| Crystal | Case | Method | Remark | Result |
|---|---|---|---|---|
| Ce-substituted Hf0.5Zr0.5O2 (monoclinic, P21/c) with a Ce cation fraction of 12.5% | clamped to the polar phase's (001) plane at +2% biaxial strain, in its own lowest orientation, one quasi-random Hf14Zr14Ce4O64 cell | DFT-LDA | not checked against measurements | mean static relative permittivity at constant strain 20.2; static permittivity normal to the film at fixed strain, with its long axis in the film's plane and its twofold axis in the film's plane 22.8; ε_∞ (mean) 5.40; smallest principal component of the clamped static dielectric tensor 17.6; middle eigenvalue of the static dielectric tensor at fixed strain 20.2; largest principal static dielectric constant at fixed strain 22.8 |
| Hf0.5Zr0.5O2 in the tetragonal P42/nmc structure with Y replacing 6.25% of the cations, charge-balanced by vacancies on 1.56% of the O sites | clamped to the polar phase's (111) plane at -2% biaxial strain, in its own lowest orientation, one quasi-random Hf15Zr15Y2O63 cell | r2SCAN meta-GGA | the same calculation in r2SCAN+rVV10 missed its lab check; the tetragonal cell is distorted, and is tetragonal only on average | mean static relative permittivity at constant strain 35.0; strain-clamped static relative permittivity normal to the film, c axis at about 55° to the normal 36.9; smallest principal component of the clamped static dielectric tensor 19.6; middle eigenvalue of the static dielectric tensor at fixed strain 41.2; largest principal static dielectric constant at fixed strain 44.1 |
| polar Pca2₁ ZrO2 containing Mg on 6.25% of cation sites together with compensating O-site vacancies on 3.12% of O sites | (111) film at 0% biaxial strain, one quasi-random Zr30Mg2O62 cell | r2SCAN meta-GGA | not checked against measurements; linear only in small fields | mean static relative permittivity at constant strain 28.3; static dielectric constant perpendicular to the film plane at constant strain 29.1; clamped static relative permittivity along a (long axis) 20.8; static dielectric constant along b at fixed strain 26.6; ε_cc(0) at fixed strain, c being the polar axis 37.4 |
| Pca2₁ HfO2 with 6.25% Sn on the cation sites | stress-free, one quasi-random Hf30Sn2O64 cell | r2SCAN+rVV10 | - | mean static relative permittivity at constant strain 20.9; clamped static relative permittivity along a (long axis) 18.4; static dielectric constant along b at fixed strain 22.4; ε_cc(0) at fixed strain, c being the polar axis 21.7 |
| tetragonal (P42/nmc) ZrO2 with Ca on 3.12% of the cation sites and compensating vacancies on 1.56% of the O sites | clamped to the polar phase's (001) plane at -3% biaxial strain, in its own lowest orientation, one quasi-random Zr31CaO63 cell | r2SCAN meta-GGA | the same calculation in r2SCAN+rVV10 missed its lab check | mean static relative permittivity at constant strain 41.5; out-of-plane static dielectric constant at fixed strain, with the fourfold axis along the film normal 18.9; smallest principal component of the clamped static dielectric tensor 18.9; middle eigenvalue of the static dielectric tensor at fixed strain 46.4; largest principal static dielectric constant at fixed strain 59.1 |
| rutile TiO2 with 1 Be for Ti and 1 O vacancy in 16 formula units | lowest arrangement found, stress-free, space group P1, the ideal rutile cell's axes a ≤ b, single domain at 0 K and fixed strain | r2SCAN+rVV10 with PBEsol's Born charges and ε∞ | this method missed its lab check; the rutile cell is partly reconstructed; the rutile cell can't hold a distortion that may lower it; the cell is polar, so this may be a frozen ferroelectric's response; undoped rutile TiO2 comes out much too soft | mean static dielectric constant ε_0 128; static dielectric constant along a 87.1; b-axis static dielectric constant 97.8; c-axis static κ 200 |
| monoclinic Hf0.25Zr0.75O2 (P21/c) missing 6.25% of its O atoms, with the resulting vacancies uncompensated | stress-free, one quasi-random Zr24Hf8O60 cell | DFT-LDA | not checked against measurements; the gap is narrow, which makes responses unsure | mean static relative permittivity at constant strain 20.5; ε_∞ (mean) 6.81; smallest principal component of the clamped static dielectric tensor 16.5; middle eigenvalue of the static dielectric tensor at fixed strain 21.2; largest principal static dielectric constant at fixed strain 23.7 |
| polar orthorhombic (Pca21) HfO2 with Al on 6.25% of the cation sites, Ce on 3.12% of the cation sites and compensating vacancies on 1.56% of the O sites | stress-free, one quasi-random Hf29Al2CeO63 cell | DFT-LDA | - | mean static relative permittivity at constant strain 23.1; clamped static relative permittivity along a (long axis) 19.7; static dielectric constant along b at fixed strain 24.8; ε_cc(0) at fixed strain, c being the polar axis 24.7 |
| strontium-doped ZrO2, monoclinic P21/c polymorph, 3.12% cation-site substitution, 1.56% of O sites vacant as compensation | clamped to the polar phase's (111) plane at +2% biaxial strain, in its own lowest orientation, one quasi-random Zr31SrO63 cell | GGA-PBEsol | not checked against measurements | mean static relative permittivity at constant strain 22.1; clamped static out-of-plane κ for a long axis about 55° and a 2-fold axis about 55° to the film normal, the normal lying in the obtuse angle 23.1; ε_∞ (mean) 5.41; smallest principal component of the clamped static dielectric tensor 18.6; middle eigenvalue of the static dielectric tensor at fixed strain 23.4; largest principal static dielectric constant at fixed strain 24.2 |
| polar Pca2₁ Hf0.5Zr0.5O2 with cation-site fractions of 12.5% Y and 12.5% Ta | stress-free, one quasi-random Hf12Zr12Y4Ta4O64 cell | r2SCAN meta-GGA | - | mean static relative permittivity at constant strain 25.2; clamped static relative permittivity along a (long axis) 21.5; static dielectric constant along b at fixed strain 27.6; ε_cc(0) at fixed strain, c being the polar axis 26.5 |
| anatase TiO2 | (100) film at +0.5% biaxial strain, space group Imma, the ideal anatase cell's axes, single domain at 0 K and fixed strain | DFT-LDA | the same calculation in r2SCAN+rVV10 missed its lab check | mean static dielectric constant ε_0 45.5; static k value in the film thickness direction 50.5; static dielectric constant along a 50.5; b-axis static dielectric constant 58.2; c-axis static κ 27.8 |
| perovskite cell of 8 SrHfO3 units with 1 of its strontium atoms replaced by magnesium | stress-free, space group Pm, pseudocubic axes a ≤ b ≤ c, single domain at 0 K and fixed strain | DFT-LDA | the same calculation in r2SCAN+rVV10 missed its lab check | mean static dielectric constant ε_0 25.5; static dielectric constant along a 25.5; b-axis static dielectric constant 25.8; c-axis static κ 25.2 |
| Hf0.5Zr0.5O2 in the tetragonal P42/nmc structure with Dy replacing 18.8% of the cations, charge-balanced by vacancies on 4.69% of the O sites | stress-free, one quasi-random Hf13Zr13Dy6O61 cell | r2SCAN+rVV10 | this method missed its lab check; the tetragonal cell is distorted, and is tetragonal only on average; nearer to cubic than to tetragonal | mean static relative permittivity at constant strain 29.3; smallest principal component of the clamped static dielectric tensor 26.2; middle eigenvalue of the static dielectric tensor at fixed strain 27.3; largest principal static dielectric constant at fixed strain 34.4 |
| polar orthorhombic (Pca21) HfO2 with Sr on 6.25% of the cation sites and compensating vacancies on 3.12% of the O sites | (001) film at 0% biaxial strain, one quasi-random Hf30Sr2O62 cell | DFT-LDA | not checked against measurements | mean static relative permittivity at constant strain 21.2; static dielectric constant perpendicular to the film plane at constant strain 22.1; ε_∞ (mean) 5.04; clamped static relative permittivity along a (long axis) 19.5; static dielectric constant along b at fixed strain 22.1; ε_cc(0) at fixed strain, c being the polar axis 22.1 |
| polar Pca2₁ HfO2 containing Sc on 6.25% of cation sites together with compensating O-site vacancies on 1.56% of O sites | (001) film at +3% biaxial strain, one quasi-random Hf30Sc2O63 cell | r2SCAN meta-GGA | not checked against measurements | mean static relative permittivity at constant strain 26.4; static dielectric constant perpendicular to the film plane at constant strain 27.7; ε_∞ (mean) 4.63; clamped static relative permittivity along a (long axis) 20.4; static dielectric constant along b at fixed strain 31.0; ε_cc(0) at fixed strain, c being the polar axis 27.7 |
| polar orthorhombic (Pca21) HfO2 with Sn on 3.12% of the cation sites and uncompensated vacancies on 1.56% of the O sites | stress-free, one quasi-random Hf31SnO63 cell | r2SCAN+rVV10 | not checked against measurements | mean static relative permittivity at constant strain 21.5; ε_∞ (mean) 4.83; clamped static relative permittivity along a (long axis) 19.3; static dielectric constant along b at fixed strain 23.0; ε_cc(0) at fixed strain, c being the polar axis 22.3 |